First-principles data

At the RPBE//r²SCAN+rVV10 level, the removal of one surface atom as H2O(g) on initially bare monoclinic HfO2(-111), after adsorbing 10.7 HF per nm² (1.31 nm² cell) (remark: not checked against measurements; a rebuilt layer, which a real surface needn't reach; an upper bound) shows a removal energy (at the easiest site found, with any ligands taken from the surface) of 0.14 eV.

At the r²SCAN with semicore states level, an O atom (bonded to 4 In at 2.12 to 2.40 Å) in amorphous In-Ga-Zn-O (In:Ga:Zn = 4:1:1) (defect-free, quenched sample 3) (remark: such values missed their lab check; a learned potential made the glass) shows a quadrupole coupling C_Q of ¹⁷O of 0.98 MHz.

At the r2SCAN meta-GGA level, Pt on the Al site in CuAu-I AlAs2Ga (an ordered alloy) shows a distance from the Pt atom to its nearest neighbour, As (charge +2) of 2.42 Å, a displacement of the Pt atom from the lattice site (charge +2) of 0.01 Å, a distance from the Pt atom to its nearest neighbour, As (charge -2) of 2.43 Å and a displacement of the Pt atom from the lattice site (charge -2) of 0.07 Å.

At the r2SCAN meta-GGA level, antisite N on the Si sublattice in beta-silicon nitride (charge -1) (remark: such values missed their lab check; the frozen core may make Si's shifts 10 to 20% too large) shows an initial-state Si 2p binding-energy shift from the perfect crystal (one atom 3.5 Å from the defect's centre) of -1.48 eV.

According to DFT (PBEsol), Sb-doped tetragonal (P42/nmc) Hf0.5Zr0.5O2 with Sb on 18.8% of cation sites and compensating vacancies on 4.69% of O sites (stress-free, one quasi-random Hf13Zr13Sb6O61 cell) (remark: not checked against measurements; the tetragonal cell is distorted, and is tetragonal only on average) has a shortest edge of the pseudocubic cell of 5.123 Å, a middle edge of the pseudocubic cell of 5.153 Å and a longest edge of the pseudocubic cell of 5.163 Å.

According to ωB97M-V//PBE0-D3(BJ), the gas-phase reaction Co(MeCp)(CO)2 + H2 → CoH(CO)2 + MeCpH (remark: not checked against measurements; unsure, as CCSD(T) disagrees; a ground state's spin is unsure) has a reaction enthalpy at 298 K of 198.6 kJ/mol, a Gibbs energy of reaction at 298 K and 1 bar of 170 kJ/mol, a Gibbs energy of reaction at 500 K and 1 bar of 149 kJ/mol and a Gibbs energy of reaction at 700 K and 1 bar of 130 kJ/mol.

At the r²SCAN+rVV10 level, AlN(10-10), with one OH on each top Al and one H on each top N, after adsorbing 8.6 HCl per nm² (0.93 nm² cell) (remark: a rebuilt layer, which a real surface needn't reach; the starting surface has a lower form) shows a mean Bader charge before the modification (surface Al bonded to 1 Cl of the added atoms) of 2.52 e, a mean Bader charge after the modification (surface Al bonded to 1 Cl of the added atoms) of 2.50 e, a mean length of the intact back bonds to N before the modification (surface Al bonded to 1 Cl of the added atoms) of 1.892 Å and a mean length of the intact back bonds to N after the modification (surface Al bonded to 1 Cl of the added atoms) of 1.888 Å.

At the HSE06 on r²SCAN geometries level, a Ga atom (neighbours O at 1.84, 1.85 and 1.88 Å; nearest metal Ga at 2.88 Å; 1.62 Å from the defect) with the most spin in its sphere at an O vacancy (charge +1; the missing O was bonded to 2 Ga and 1 Zn; nearest metals Ga at 1.6 Å, Zn at 2.0 Å, Ga at 2.5 Å, Zn at 2.9 Å and Ga at 3.1 Å) in amorphous oxide of Ga and Zn in the atomic ratio 2:1 (remark: not checked against measurements; a learned potential made the glass; this method's Ga and In couplings were 30 to 70% too small in two measured radicals; the isotropic part lacks core polarization; this form is never the stable one in HSE06) shows an isotropic ⁶⁹Ga hyperfine coupling of 2528 MHz, a principal ⁶⁹Ga hyperfine value (smallest in size) of 2445 MHz, a principal ⁶⁹Ga hyperfine value (middle in size) of 2447 MHz and a principal ⁶⁹Ga hyperfine value (largest in size) of 2692 MHz.

According to HSE06 on r²SCAN geometries, an O atom (bonded to 4 In; 3.32 Å from the defect) at interstitial H (charge +1; as a hydroxyl; nearest metals In at 2.5 Å, In at 2.6 Å, In at 2.8 Å, In at 2.9 Å and In at 2.9 Å) in amorphous In-Ga-Zn-O (In:Ga:Zn = 10:1:1) (remark: such values missed their lab check; a learned potential made the glass; the structure isn't a minimum in HSE06; includes a lasting rearrangement of the glass) has a quadrupole coupling C_Q of ¹⁷O of -2.93 MHz.

At the r2SCAN meta-GGA level, an O atom (bonded to 3 In and 1 Zn; 3.47 Å from the defect) at an O vacancy (charge 0; the missing O was bonded to 2 In and 2 Zn; nearest metals In at 1.7 Å, Zn at 1.8 Å, In at 2.4 Å, Ga at 3.0 Å and Zn at 3.5 Å) in non-crystalline InGaZnO4 (remark: not checked against measurements; a learned potential made the glass; includes a lasting rearrangement of the glass; with the core hole its sign may differ) shows an initial-state O 1s binding-energy shift (relative to its element's mean in the defect-free film) of 0.00 eV and an initial-state O 1s binding-energy shift (relative to the same atom without the defect) of -0.30 eV.

According to harmonic transition-state theory on rev-vdW-DF2, the elementary step CCCHCHCCHO* + O* → CCCHCHCCO* + OH* on Mo(111) (remark: this method missed its lab check on barriers) has a log10 of the forward rate constant in s⁻¹ (200 °C, per site at unit coverages) of 3.6, a log10 of the forward rate constant in s⁻¹ (300 °C, per site at unit coverages) of 5.3, a log10 of the forward rate constant in s⁻¹ (400 °C, per site at unit coverages) of 6.5 and a log10 of the backward rate constant in s⁻¹ (300 °C, per site at unit coverages) of 5.0.

At the scalar-relativistic r²SCAN level, an isolated pair of neutral Ne and Rh atoms (lowest electronic state found, spin-unrestricted) shows an expectation value of S² (0.2 Å apart) of 0.88, an expectation value of S² (0.25 Å apart) of 0.78, an expectation value of S² (0.3 Å apart) of 0.77, an expectation value of S² (0.35 Å apart) of 0.76, an expectation value of S² (0.4 Å apart) of 0.76 and an expectation value of S² (0.45 Å apart) of 0.75.